GaS₂ (space group P1̄, no. 2), sheet, 3 layers by rSCAN -> VBM depth below vacuum 5.29 eV
LaIn₃Bi₂ (space group C2/c, no. 15), (001)-oriented surface, 13.8 Å film by optPBE-vdW -> computed band-gap energy 0.00 eV
Sc₄SnC₂Se (space group P6̄m2, no. 187) by r²SCAN+SOC -> near-Fermi-level density of states (DOS, window half-width ≈ 0.4 eV) 0.221 states/eV per atom
CaTiIrGa (space group F4̄3m, no. 216) by AM05 -> computed band-gap energy 0.70 eV
Ir₃InB (space group R3̄m, no. 166), indium-site mercury (Hg(In)), 1 in 7 by DFT (PBEsol) -> substitution energy 1.27 eV
Ba₃HfFe₂O₉ (space group P3̄m1, no. 164), neutral iron vacancy (V(Fe)), 30-atom cell, from the pure elements by r2SCAN meta-GGA -> defect formation energy 7.72 eV
BiTaO4 (space group P-1), Zr substituting for Bi (site 2 of 2), 1 in 4 by r2SCAN meta-GGA -> cell length a 5.434 Å, b-axis lattice constant 7.765 Å, lattice parameter c 7.659 Å, mean dopant–neighbour distance over the 7 closest atoms 2.214 Å, volume change per atom -3.635 %
HfNb₇Al₂C₆ (space group P3m1, no. 156) by rMS-RPBEl (remark: doubtful: it includes the strain energy of another functional's geometry) -> formation energy per atom -0.65 eV/atom
Ti (space group P6/mmm, no. 191), (101̄1)-oriented surface, 11.4 Å film by r²SCAN+rVV10 -> specific surface energy 2.42 J m⁻² [observed: Ti (phase not stated): mean surface energy = 1.7 J/m² (high temperature, printed temperature unit doubtful)]
Cu3Au-type MnNi₃ by HSE06 hybrid DFT (remark: doubtful: the average over energy may be far from the value at the Fermi level itself, and can even change the other way) -> near-Fermi-level density of states (DOS, window half-width ≈ 0.4 eV) 0.334 states/eV per atom, spin polarization P close to the Fermi level -35.41 %
ordered Sc₀.₂Al₀.₈N (space group I4̄m2, no. 119), scandium-site erbium (Er(Sc)), 1 in 5 by HSE06 hybrid DFT -> computed electronic gap between occupied and empty levels 3.749 eV, total spin moment m_s of the cell 3 Bohr magnetons, largest local spin magnetic moment μ_spin 2.972 Bohr magnetons
La₇In (space group Fm3̄m, no. 225) by r2SCAN meta-GGA -> near-Fermi-level density of states (DOS, window half-width ≈ 0.4 eV) 1.381 states/eV per atom
NiZrP2 (space group P4/nmm), S substituting for P (8-fold site), 1 in 16 by DFT-LDA -> near-Fermi-level density of states (DOS, window half-width ≈ 0.4 eV) 0.496 states/eV per atom
ordered Hf₀.₂₅Zr₀.₇₅Se₂ (space group R3̄m, no. 166), sheet, 2 layers by rVV10 -> harmonic average of the effective mass of holes over crystal directions 0.183 mₑ
FePd₇ (space group I4/mmm, no. 139), neutral palladium vacancy (V(Pd)) (next to 2 Fe and 10 Pd), 32-atom cell by DFT (PBEsol) -> near-Fermi-level density of states (DOS, window half-width ≈ 0.4 eV) 1.125 states/eV per atom, spin polarization P close to the Fermi level -15.78 %, total spin moment m_s of the cell 20.56 Bohr magnetons, largest local spin magnetic moment μ_spin 3.355 Bohr magnetons
PdZn₅ (space group Cmmm, no. 65) by r2SCAN meta-GGA -> near-Fermi-level density of states (DOS, window half-width ≈ 0.2 eV) 0.234 states/eV per atom
Na₃LiWO₅ (space group P1̄, no. 2) by PET-OMAD-S (machine-learned potential) -> atomic volume 11.6 Å³/atom
ScNi₂Au (space group P4/mmm, no. 123), neutral antisite scandium on the nickel sublattice (Sc(Ni)), 32-atom cell by r2SCAN meta-GGA (remark: doubtful) -> near-Fermi-level density of states (DOS, window half-width ≈ 0.4 eV) 0.339 states/eV per atom
ScRuPtSn (space group I4̄m2, no. 119) by TPSS -> near-Fermi-level density of states (DOS, window half-width ≈ 0.4 eV) 0.291 states/eV per atom
ordered Pd₄Te₀.₅S₀.₅ (space group P4̄, no. 81) by DFT (PBEsol) -> bulk elastic modulus 167 GPa
ordered Sc₀.₅Al₀.₅N (space group P2/m, no. 10), aluminum-site cadmium (Cd(Al)) (site 2 of 2), 1 in 6 by r2SCAN meta-GGA -> cell length a 5.312 Å, b-axis lattice constant 3.078 Å, lattice parameter c 7.559 Å, mean dopant–neighbour distance over the 6 closest atoms 2.256 Å, volume change per atom 4.171 %
Cd₆S₅Se (space group Cm, no. 8), neutral cadmium vacancy (V(Cd)) (site 3 of 6), 36-atom cell by WC (remark: doubtful: the moment doesn't fit the electron count, so bands are partly filled on this k-mesh) -> total spin moment m_s of the cell 0.888 Bohr magnetons, largest local spin magnetic moment μ_spin 0.101 Bohr magnetons
VFe₂Sn₃ (space group Cmmm, no. 65) by r2SCAN meta-GGA -> cell length a 5.309 Å, b-axis lattice constant 9.664 Å, lattice parameter c 4.489 Å, density 7.480 g cm⁻³, mean nearest-neighbour distance 2.683 Å, average distance d_avg from Sn to the 6 nearest atoms 2.735 Å
In₃Se₂ (space group R3̄m, no. 166), (101̄1)-oriented surface, 3.5 Å film by r2SCAN meta-GGA (remark: doubtful) -> electron work function 4.14 eV